monoclinic Rb$_{2}$Al$_{2}$BiAsH$_{2}$ (space group Pm), 3 + 3 superlattice; HSE06; mean atomic volume 26.1 Å³/atom
rhombohedral Er$_{2}$Ir$_{3}$Ga (space group R$\bar{3}$m); r2SCAN+SOC; density of states N(E) averaged over approximately E$_{F}$ ± 0.4 eV 1.116 states/eV per atom; highest spin moment of any atom 2.810 μ_B; maximum absolute site-resolved orbital moment m$_{orb}$ 0.956 μ_B
HfSc2Au (space group P4/mmm); HSE06; calculated E$_{g}$ 0.00 eV
tetragonal MgCdS$_{2}$ (space group I$\bar{4}$2d); r²SCAN; mean atomic volume 23.9 Å³/atom